Crystal & Symmetry & Case & Method & Remark & Result \\
\hline
InAl4As3Sb2 & Imm2 & - & DFT (r2SCAN) & - & conduction-band effective mass 0.14 m₀ \\
CuSn2Sb & R3m & lattice fixed to that of AuSn2Sb & hybrid DFT (HSE06) & - & density of states within about 0.2 eV of the Fermi energy 0.460 states/eV per atom; Fermi velocity averaged over the Fermi surface 7.979 10⁵ m/s \\
EuMn2Sb2 & P3m1 & - & hybrid DFT (HSE06) & - & enthalpy of formation -0.74 eV/atom \\
InSbTe2Se & P21/m & - & r2SCAN+D3(BJ) & - & enthalpy of formation -0.19 eV/atom \\
Zr3ZnPtNiAl3 & P-6 & - & MACE-MPA-0 (machine-learned potential) & without LO-TO splitting & top zone-centre optical mode 324 cm-1 \\
Zr2S3Te & P3m1 & -0.5% biaxial strain in the (0001) plane & hybrid DFT (HSE06) & - & calculated band gap E_g 0.00 eV \\
MgSc2Cd & P4/mmm & - & DFT (r2SCAN) & - & volumetric mass density 4.213 g cm⁻³; ⟨d_NN⟩ 3.075 Å; unit cell dimension a 4.915 Å; unit-cell edge length c 3.698 Å; mean bond length between the Cd site and its 12 nearest neighbours 3.209 Å \\
Ta4N3 & I4/mmm & ε_[001] = +2.4%, uniaxial & WC & - & density of states within about 0.2 eV of the Fermi energy 0.303 states/eV per atom \\
Sc3InAlN5 & I4mm & - & hybrid DFT (HSE06) & without LO-TO splitting & top zone-centre optical mode 808 cm-1 \\
RuRh2 & Immm & - & MACE-MPA-0 (machine-learned potential) & - & lowest zone-centre optic mode frequency (negative when imaginary) 132.0 cm-1 \\
TaMoVCrC2 & P4mm & - & hybrid DFT (HSE06) & - & density of states within about 0.2 eV of the Fermi energy 0.416 states/eV per atom \\
CdHgMg4S6 & P3m1 & - & DFT (PBEsol) & - & enthalpy of formation -1.09 eV/atom \\